Task: estimate the r2SCAN+rVV10 result for C20H15AuN2Sn (C2/c).
Answer: electron DOS effective mass 8.4 m0, effective density of states in the conduction band at 300 K 6.1e+20 cm^-3, CB1–CB2 separation 0.00 eV, m_h 6.4 m0, hole DOS effective mass 7.9 m0 and effective density of states at the valence band edge at 300 K 5.6e+20 cm^-3

Q: What does r2SCAN give for K3AgGe4 (Pmmn)?
A: The electron DOS effective mass is 0.92 m0, the effective density of states in the conduction band at 300 K is 2.2e+19 cm^-3, the CB1–CB2 separation is 0.00 eV, the m_h is 0.42 m0, the hole DOS effective mass is 1.8 m0 and the effective density of states at the valence band edge at 300 K is 6.1e+19 cm^-3.